First-principles data

Q: What does RPBE give for ruthenium substituted for silicon at the (011) twin boundary in MnP-structured NiSi (solute concentration at the boundary of 1 atom/0.66 nm²) (remark: not checked against measurements)?
A: The segregation energy from a substitutional site in bulk NiSi (negative if bound) (most stable site) is -0.16 eV.